Simulation summary

Compound  Case  Functional  Remark  Nearest-neighbour Ag–As distance, charge state +1 [angstrom]  Distance of the Ag atom from the lattice site, charge +1 [angstrom]
zinc-blende gallium arsenide  substitutional Ag impurity at the Ga site (Ag_Ga)  DD-RSH-CAM  this charge state isn't settled  2.50  0.02